HSE06 gives a (11-20)-oriented trigonal HfTi2C2N surface [P3m1] (4.7 Å thick layer) a calculated bandgap of 0.00 eV.
PBEsol gives the (11-20) surface of IrB3 [P63/mmc] (5.8 Å film) a surface energy per unit area of 2.17 J/m^2.
PBEsol gives a (010) slab of IrAsTe (thickness ≈ 12 Å, S substituted for the outermost Te) a VBM depth below vacuum of 5.56 eV.
PBEsol gives a substitutional Ni impurity at the Fe site (Ni_Fe) (site 2 of 2) in tetragonal Fe4Pt5Pd [P4/mmm] (x_Ni = 25%) an electronic density of states near the Fermi level (within about 0.4 eV) of 1.078 states/eV per atom, a spin polarization near the Fermi level of -16.76 %, a total magnetic moment per cell of 11.08 μ_B and a maximum atom-resolved spin moment of 2.888 μ_B.
r2SCAN predicts that the (001) surface of Y4Ga2N [I4/mmm] (22.3 Å film) has a surface energy per unit area of 0.77 J/m^2.
HSE06 gives a (001)-oriented monoclinic EuGa surface [C2/m] (10.5 Å thick layer) an electronic density of states near the Fermi level (within about 0.2 eV) of 0.498 states/eV per atom, a spin polarization near the Fermi level of -10.96 % and a maximum atom-resolved spin moment of 7.022 μ_B.
PBEsol gives monoclinic Li2AgScBi2 [Cm] a formation energy referenced to the P-3m1 phases of Li3ScBi2 and Ag3ScBi2 of -20.44 meV/atom.
r2SCAN gives a neutral missing B atom (v_B) in orthorhombic Fe2PdAl2B2 [Cmmm] (35-atom supercell) an electronic density of states near the Fermi level (within about 0.4 eV) of 0.359 states/eV per atom, a spin polarization near the Fermi level of -5.19 % and a maximum atom-resolved spin moment of 1.427 μ_B.
r2SCAN gives rhombohedral Pt4Ag [R-3m] a unit cell dimension a of 2.773 Å and a cell parameter along the c axis of 35.10 Å.
MN12-SX gives tetragonal BaAg2F12 [P-4m2] a calculated bandgap of 4.06 eV.
HSE06 gives neutral interstitial N (N_i) in rhombohedral Sc8CN3S3 [R-3m] (30 atoms per supercell, pure elements as reference) (remark: doubtful: it includes the strain energy of another functional's geometry) a formation energy of -2.88 eV.
AM05 gives a (100)-oriented tetragonal WRu3 surface [I4/mmm] (5.7 Å thick layer) an electronic density of states near the Fermi level (within about 0.2 eV) of 1.197 states/eV per atom.